Computed values

the reaction Zr(CH3O)* → Zr* + CH3O* on Si-terminated ZrSi2(021) (axes c < a < b) | rev-vdW-DF2 (remark: a much lower path may exist) | zirconium-oxygen distance in the activated complex (bond being broken): 3.20 angstrom | imaginary frequency of the transition state (magnitude, rigid slab): 133 cm^-1 | Q_ads^TS (Bader, net): 0.15 e | E_ZPE(TS) − E_ZPE(IS): -0.01 eV